DFT results

HSE06 on r²SCAN geometries predicts that an O atom (bonded to 2 In, 1 Ga and 1 Zn; 2.94 Å from the defect) at an O vacancy holding one H (charge +1; as H on metal; the missing O was bonded to 1 In, 1 Ga and 1 Zn; nearest metals Zn at 1.9 Å, Ga at 2.0 Å, In at 2.2 Å, Ga at 2.6 Å and Ga at 2.9 Å) in amorphous-phase InGaZnO4 (remark: such values missed their lab check; a learned potential made the glass; the sign means little, as η is near 1) has a ¹⁷O QCC (C_Q) of 1.39 MHz.

LAK on r²SCAN geometries predicts that an O atom (bonded to 3 Ga and 1 Zn; to 2 Ga and 2 Zn without the defect; 2.46 Å from the defect) at interstitial H (charge -1; as H on metal; nearest metals Ga at 1.6 Å, Ga at 2.4 Å, Ga at 2.9 Å, Ga at 3.0 Å and Zn at 3.1 Å) in amorphous gallium-zinc oxide (5:1 Ga:Zn) (remark: such values missed their lab check; a learned potential made the glass; usually not the lowest form at this charge) has a ¹⁷O QCC (C_Q) of -4.04 MHz.

LAK on r²SCAN geometries gives an O atom (bonded to 2 In and 1 Ga; 3.31 Å from the defect) at an O vacancy holding one H (charge +1; as H on metal; the missing O was bonded to 1 In and 3 Zn; nearest metals Zn at 2.0 Å, In at 2.1 Å, Zn at 2.4 Å, Zn at 2.5 Å and Zn at 3.4 Å) in amorphous oxide with a metal composition of In:Ga:Zn = 3:1:2 (remark: such values missed their lab check; a learned potential made the glass) a ¹⁷O QCC (C_Q) of 4.42 MHz.

LAK on r²SCAN geometries gives an O atom (bonded to 2 In and 1 Ga; 2.69 Å from the defect) at an O vacancy holding one H (charge +1; as H on metal; the missing O was bonded to 2 In and 1 Ga; nearest metals Ga at 1.9 Å, In at 2.2 Å, In at 2.4 Å, Ga at 3.0 Å and Ga at 3.4 Å) in amorphous In-Ga oxide (In:Ga = 1:2) (remark: such values missed their lab check; a learned potential made the glass) a ¹⁷O QCC (C_Q) of 5.92 MHz.

HSE06 on r²SCAN geometries gives an O atom (bonded to 2 In and 1 Ga; to 2 In and 2 Ga without the defect; 2.60 Å from the defect) at an O vacancy holding two H (charge 0; as two H on metals; the missing O was bonded to 1 In, 1 Ga and 1 Zn; nearest metals Zn at 1.5 Å, Ga at 2.0 Å, In at 2.2 Å, Ga at 2.8 Å and Zn at 3.7 Å) in amorphous oxide with a metal composition of In:Ga:Zn = 2:1:1 (remark: such values missed their lab check; a learned potential made the glass; the sign means little, as η is near 1) a ¹⁷O QCC (C_Q) of -4.21 MHz.

r²SCAN with semicore states predicts that an O atom (bonded to 4 In at 2.11 to 2.46 Å) in amorphous In-Ga-Zn oxide (In:Ga:Zn = 2:1:2) (defect-free, quenched sample 2) (remark: such values missed their lab check; a learned potential made the glass) has a ¹⁷O QCC (C_Q) of -2.45 MHz.

LAK on r²SCAN geometries predicts that an O atom (bonded to 3 In and 1 Zn at 2.10 to 2.20 Å) in amorphous oxide with a metal composition of In:Ga:Zn = 1:2:1 (sample 3, generated by quenching, no defect introduced) (remark: such values missed their lab check; a learned potential made the glass) has a ¹⁷O QCC (C_Q) of -2.72 MHz.

HSE06 on r²SCAN geometries predicts that an O atom (bonded to 2 In and 2 Zn; 2.83 Å from the defect) at an O vacancy (charge +2; the missing O was bonded to 2 In and 1 Zn; nearest metals Zn at 2.1 Å, In at 2.4 Å, In at 2.4 Å, Zn at 3.0 Å and In at 3.3 Å) in amorphous oxide with a metal composition of In:Ga:Zn = 5:1:6 (remark: such values missed their lab check; a learned potential made the glass; includes a lasting rearrangement of the glass) has a ¹⁷O QCC (C_Q) of -2.84 MHz.

HSE06 on r²SCAN geometries gives an O atom (bonded to 2 Ga and 1 Zn at 1.84 to 1.97 Å) (the higher in coupling of 2 such) in amorphous oxide with a metal composition of In:Ga:Zn = 1:1:2 (sample 5, generated by quenching, no defect introduced) (remark: such values missed their lab check; a learned potential made the glass) a ¹⁷O QCC (C_Q) of 4.35 MHz.

LAK on r²SCAN geometries gives an O atom (bonded to 1 Ga and 3 Zn at 1.86 to 2.09 Å) in amorphous In-Ga-Zn oxide (In:Ga:Zn = 1:3:6) (defect-free, quenched sample 1) (remark: such values missed their lab check; a learned potential made the glass) a ¹⁷O QCC (C_Q) of -2.15 MHz.

HSE06 on r²SCAN geometries predicts that an O atom (bonded to 4 In; 2.75 Å from the defect) at an O vacancy holding two H (charge +2; as one H on metal and a hydroxyl; the missing O was bonded to 3 In and 1 Zn; nearest metals Zn at 1.9 Å, In at 2.1 Å, In at 2.2 Å, In at 2.4 Å and In at 3.6 Å) in amorphous oxide with a metal composition of In:Ga:Zn = 4:1:1 (remark: such values missed their lab check; a learned potential made the glass) has a ¹⁷O QCC (C_Q) of 1.61 MHz.

HSE06 on r²SCAN geometries gives an O atom (bonded to 3 In and 1 Ga; 2.93 Å from the defect) at an O vacancy (charge 0; the missing O was bonded to 1 In and 2 Ga; nearest metals Ga at 1.6 Å, Ga at 1.9 Å, In at 2.0 Å, Ga at 3.2 Å and In at 3.2 Å) in amorphous indium-gallium oxide (3:1 In:Ga) (remark: such values missed their lab check; a learned potential made the glass) a ¹⁷O QCC (C_Q) of -2.61 MHz.

LAK on r²SCAN geometries predicts that an O atom (bonded to 2 In and 1 Ga at 1.84 to 2.18 Å) (the lower in coupling of 2 such) in amorphous In-Ga oxide (In:Ga = 1:1) (defect-free, quenched sample 3) (remark: such values missed their lab check; a learned potential made the glass) has a ¹⁷O QCC (C_Q) of 4.28 MHz.

HSE06 on r²SCAN geometries gives an O atom (bonded to 4 In; 2.59 Å from the defect) at interstitial H (charge -1; as a hydroxyl; nearest metals In at 2.5 Å, Zn at 2.7 Å, In at 2.7 Å, In at 2.8 Å and In at 3.1 Å) in amorphous oxide with a metal composition of In:Ga:Zn = 3:1:1 (remark: such values missed their lab check; a learned potential made the glass; it may ionize in a larger cell; metals trap two of the electrons, and in HSE06 such forms are almost never as stable as charge +1; includes a lasting rearrangement of the glass) a ¹⁷O QCC (C_Q) of -2.26 MHz.

LAK on r²SCAN geometries predicts that an O atom (bonded to 1 Ga and 3 Zn; 3.03 Å from the defect) at an O vacancy holding two H (charge 0; as two H on metals; the missing O was bonded to 2 Ga and 2 Zn; nearest metals Ga at 1.9 Å, Zn at 2.3 Å, Zn at 2.7 Å, Zn at 3.0 Å and Ga at 3.0 Å) in amorphous gallium-zinc oxide (1:1 Ga:Zn) (remark: such values missed their lab check; a learned potential made the glass) has a ¹⁷O QCC (C_Q) of 1.87 MHz.

r²SCAN predicts that an O atom (bonded to 4 Zn at 1.89 to 2.06 Å) in amorphous gallium-zinc oxide (1:5 Ga:Zn) (sample 1, generated by quenching, no defect introduced) (remark: such values missed their lab check; a learned potential made the glass) has a ¹⁷O QCC (C_Q) of 4.72 MHz and an EFG tensor asymmetry of 0.16.

LAK on r²SCAN geometries predicts that an O atom (bonded to 3 In; 3.18 Å from the defect) at an O vacancy holding one H (charge -1; as H on metal; the missing O was bonded to 3 In; nearest metals In at 1.4 Å, In at 1.9 Å, In at 2.3 Å, In at 3.1 Å and In at 3.8 Å) in amorphous In2O3 (remark: such values missed their lab check; a learned potential made the glass; metals trap two of the electrons, and in HSE06 such forms are almost never as stable as charge +1) has a ¹⁷O QCC (C_Q) of 4.18 MHz.

LAK on r²SCAN geometries gives an O atom (bonded to 3 In and 1 Zn; 2.95 Å from the defect) at an O vacancy holding two H (charge +2; as one H on metal and a hydroxyl; the missing O was bonded to 3 In; nearest metals In at 2.1 Å, In at 2.1 Å, In at 2.3 Å, In at 3.4 Å and In at 3.6 Å) in amorphous indium-zinc oxide (5:1 In:Zn) (remark: such values missed their lab check; a learned potential made the glass; includes a lasting rearrangement of the glass) a ¹⁷O QCC (C_Q) of -2.74 MHz.